formula; space group; system; functional; result
ilmenite-type ZnTiO3; R-3; -; r²SCAN+U+rVV10; compression modulus 199 GPa
CInSc2 MAX phase(10-10) slab; -; -; r2SCAN; work function Φ 3.38 eV
P4SiSr4; P-43n, No. 218; temperature: 300, mass of: Si, mass: 72.6; Boltzmann equation in r²SCAN+rVV10, with Si's mass set to 72.6; "average lattice thermal conductivity at 300 K (BTE, r2SCAN) with the atomic mass of one element changed 3.84 W m-1 K-1; phonon thermal conductivity κph in the highest-κ direction at 300 K, from the Boltzmann equation with r2SCAN and a modified mass for one element 3.84 W m-1 K-1; κ_lat along the lowest-conductivity axis (T = 300 K, BTE, r²SCAN, mass of one atomic species changed) 3.84 W m-1 K-1; κL,max/κL,min at 300 K (r²SCAN, BTE, mass of one element modified) 1.00; orientationally averaged lattice thermal conductivity κl at 300 K with monoisotopic elements and mass substitution on one species (Peierls–Boltzmann equation, r2SCAN) 3.84 W m-1 K-1; average frequency-normalised phonon broadening at 300 K from Boltzmann transport in r2SCAN with a modified mass for one element 1.74 %"
NaHgIn; Pnma; (100) surface; r2SCAN; work function Φ 2.96 eV
ordered Sc0.125Ga0.875N; Cm, No. 8; -; ensemble Monte Carlo (on r²SCAN's valleys corrected by HSE06); "transient electron drift velocity averaged over the initial 50 nm at 300 kV/cm 3.51 10⁷ cm/s; electron drift velocity vd at E = 300 kV/cm 2.38 10⁷ cm/s"
CsSbS2; P21/c; -; HSE06, on the structure from r²SCAN+rVV10; ion-clamped dielectric constant from the HSE06 hybrid functional 5.08
Na2Mg2Si5O13; C2/m; -; r2SCAN; magnetic moment per atom 0.00 μ_B/atom
Sc2MgN; P63/mmc; -; r2SCAN; "modulus of rigidity (G) 39 GPa; Young's modulus 100 GPa"
O6SrTeTi; P312, No. 149; -; r2SCAN; "BTE-calculated LTC along the a axis at 300 K using r2SCAN 6.88 W m-1 K-1; r2SCAN lattice thermal conductivity κL in the b direction at 300 K from the phonon Boltzmann equation 6.88 W m-1 K-1; c-axis lattice thermal conductivity at 300 K from the Boltzmann transport equation with r2SCAN 4.02 W m-1 K-1; phonon mean-free-path at a normalised accumulated thermal conductivity of 0.5 at 300 K (Peierls–Boltzmann equation, r²SCAN) 27.4 nm; isotope-pure κph at T = 300 K, averaged over directions (BTE, r2SCAN) 5.97 W m-1 K-1; four-phonon (4ph) share of scattering among the phonons responsible for heat transport at 300 K from the Peierls–Boltzmann equation in r2SCAN 5.5 %"
TeV3(310) slab; Pm-3n, No. 223; -; r2SCAN; work function Φ 3.76 eV
RaYInO4; Pca21; -; HSE06, of the electrons alone, at long wavelengths; "optical index n 1.975; optical anisotropy Δn 0.031"
NTa2Zr; P4/nmm, No. 129; -; G0W0 from r²SCAN; "τe at 2 eV (G₀W₀) 6.63 fs; λ_IMFP of electrons at an energy of 2 eV (G0W0) 3.6 nm; λ_IMFP of electrons at an energy of 5 eV (G0W0) 0.7 nm; quasihole lifetime at 2 eV from one-shot GW 3.7 fs; G0W0 hole inelastic mean free path at 2 eV 1.1 nm"
C15 TaV2; Fd-3m, No. 227; -; r2SCAN; "volumetric mass density 10.50 g/cm3; energy relative to competing phases 15 meV per atom; cohesive energy (E_coh) 5.89 eV atom⁻¹; DOS at the Fermi level 1.72 per eV per atom"
CaSb2Te4; R-3m, No. 166; -; r²SCAN+rVV10; average volume per atom 32.9 Å³/atom
Dy3CS2; Immm; -; r2SCAN; compression modulus 108 GPa
lead(IV) sulfide (PbS2); P-3m1, No. 164; -; Boltzmann equation in r²SCAN+rVV10; "relative coherence contribution to the lattice thermal conductivity at 300 K (BTE, r2SCAN) 2.00 %; lattice thermal conductivity anisotropy ratio κ_max/κ_min at 300 K (BTE, r2SCAN) 4.37; lattice thermal conductivity along the least conductive direction at 300 K (BTE, r2SCAN) 1.26 W m-1 K-1; r2SCAN Boltzmann-equation mean phonon linewidth relative to frequency at 300 K 3.70 %; κl,avg (300 K, phonon BTE, r2SCAN) 4.10 W m-1 K-1"